Within r2SCAN, dissolved Zr in WSi2 [I4/mmm] (rich limits set by the pure elements or spontaneous vacancies, ignoring other compounds) (remark: this method missed its lab check; may not be converged with the cell's size; this route is in doubt) is found to have an equilibrium activation energy Q for diffusion via W vacancies in the W-rich limit, measured from its lowest-energy site of 10.18 eV and an activation energy for W-vacancy-mediated diffusion at equilibrium under Si-rich conditions, referenced to the most stable site of 9.25 eV.